Within PET-OMAD-S (machine-learned potential), Hg2STe (space group R3m) is found to have a bulk modulus of 46 GPa.

Within DFT-PBEsol, CoOSeZn (space group P3m1) is found to have a bulk modulus of 86 GPa.

Within SevenNet-0 (machine-learned potential), AlIn2O6Sc (space group P-6m2) is found to have a bulk modulus of 169 GPa.

TaNbC2 (space group Imm2) was studied in SevenNet-0 (machine-learned potential), where its bulk modulus equals 260 GPa.

Within DFT-PBEsol, CoGe (space group Pm-3m) (on the lattice of CoFe) is found to have a bulk modulus of 259 GPa.

Co3La7 (space group P63mc) was studied in MACE-MPA-0 (machine-learned potential), where its bulk modulus equals 42 GPa.

Within SevenNet-l3i5 (machine-learned potential), CoRu (space group Cmmm) (remark: doubtful: it relaxed to a cell whose proportions differ from the given one's by over 8%) is found to have a bulk modulus of 249 GPa.

rock salt PSn was studied in DFT (LDA), where its bulk modulus equals 86 GPa.